Computed values

Compound, Symmetry, Case, Method, Remark, Result
tetragonal La₂Rh₄Ga₃Al, P4̄m2, "neutral Al-on-Rh antisite (site 1 of 3), supercell of 30 atoms", HSE06 hybrid DFT, -, density of states within about 0.4 eV of the Fermi level 0.488 states/eV per atom
Si11C, P-4m2, "Ge substituting for Si (site 4 of 6), 1 in 44", r2SCAN meta-GGA, -, density of states within about 0.4 eV of the Fermi level 0.045 states/eV per atom
Sn3SiGe4, Amm2, "neutral Ge-on-Si antisite, 32-atom cell", DFT (PBEsol), -, density of states within about 0.4 eV of the Fermi level 0.114 states/eV per atom
rhombohedral Ti₃Ag₃S₈, R3̄m, "Ti-site Nb, 1 of 6 replaced", DFT (PBEsol), -, density of states within about 0.4 eV of the Fermi level 0.388 states/eV per atom
A15 Nb₃Ir, -, "Ir-site Lu, doped with 12.5% lutetium", MS0, -, density of states within about 0.4 eV of the Fermi level 0.775 states/eV per atom
rhombohedral BaCa₂LaAg₄, R3̄m, -, r2SCAN+D3(BJ)-ATM, -, density of states within about 0.4 eV of the Fermi level 0.672 states/eV per atom
hexagonal V₄AgGaC₂, P6̄m2, "C-site P, 1 of 8 replaced", DFT (PBEsol), -, density of states within about 0.4 eV of the Fermi level 0.646 states/eV per atom
hexagonal LuIrAl, P6̄2m, "Al-site Sn, doped with 11.1% tin", HSE06 hybrid DFT, -, density of states within about 0.4 eV of the Fermi level 0.394 states/eV per atom
1T-TaS2, P-3m1, "Zr substituting for Ta, 25% Zr", DFT-LDA, -, density of states within about 0.4 eV of the Fermi level 0.448 states/eV per atom
tetragonal Fe₃O₄ (ferroferric oxide), I4₁/amd, "Fe-site Pb (6-fold site), 1 of 12 replaced", TM, -, density of states within about 0.4 eV of the Fermi level 0.611 states/eV per atom; spin polarisation near the Fermi level -64.79 %; net spin moment of the cell 50 μB; largest spin moment on one atom 3.954 μB
tetragonal La₂MnPt₄Si₃, P4̄m2, -, r2SCAN meta-GGA, not the ground state, density of states within about 0.4 eV of the Fermi level 0.546 states/eV per atom; spin polarisation near the Fermi level -8.32 %; largest spin moment on one atom 4.008 μB
SrLa2Ag2Al7, C2/m, "In substituting for Ag, 1 in 6", SG4, -, density of states within about 0.4 eV of the Fermi level 0.404 states/eV per atom